orthorhombic Tl2MoO4 (space group Fddd) was studied in r²SCAN, averaged at 300 K, where its mean hole mass equals 1.23 mₑ.
Within r²SCAN, averaged at 300 K, orthorhombic Ca3FeAs3 (space group Pnma) is found to have a mean hole mass of 3.46 mₑ.
monoclinic YHf2TaO8 (space group P2/c) was studied in r²SCAN, averaged at 300 K, where its mean hole mass equals 1.39 mₑ.
Within a calculation of effective masses (r²SCAN on HSE06's structure, without spin-orbit coupling), Li8GeO6 (space group Cm) is found to have a mean hole mass of 5.96 mₑ, a density-of-states mass of the electrons of 0.60 mₑ, an electron mass in the lightest direction of 0.55 mₑ, an electron mass in the heaviest direction of 0.67 mₑ, an electrons' distance to the next band at their edge of 3.25 eV and a density-of-states mass of the holes of 11.06 mₑ.
Within r²SCAN+rVV10, averaged at 300 K, hexagonal CsYTe2 (space group P6_3/mmc) is found to have a mean hole mass of 0.67 mₑ.
Within r²SCAN+rVV10, averaged at 300 K, triclinic VSeS3 (space group P-1) is found to have a mean hole mass of 2.81 mₑ.
NbSe2Br2 (space group P-1) was studied in r²SCAN+rVV10, averaged at 300 K, where its mean hole mass equals 2.20 mₑ.
When CdSiP2 (I-42d) is measured, the hole mass is 0.7 m_e (chalcopyrite). tetragonal CdSiP2 (space group I-42d) was studied in a calculation of effective masses (r²SCAN on HSE06's structure, without spin-orbit coupling), where its mean hole mass equals 0.46 mₑ, its density-of-states mass of the electrons equals 0.38 mₑ, its electron mass in the lightest direction equals 0.30 mₑ, its electron mass in the heaviest direction equals 0.64 mₑ, its electrons' distance to the next band at their edge equals 0.66 eV and its density-of-states mass of the holes equals 0.45 mₑ.
Within r²SCAN, averaged at 300 K, tetragonal SrCaPb2S4 (space group P4/nmm) is found to have a mean hole mass of 0.30 mₑ.
Within r²SCAN+rVV10, averaged at 300 K, orthorhombic AgI (space group Cmcm) is found to have a mean hole mass of 0.55 mₑ.
orthorhombic Be2AlAsSe2 (space group Pmn2_1) was studied in r²SCAN+rVV10, averaged at 300 K, where its mean hole mass equals 0.41 mₑ.
orthorhombic CsSb2I7 (space group Fmm2) was studied in r²SCAN+rVV10, averaged at 300 K, where its mean hole mass equals 0.42 mₑ.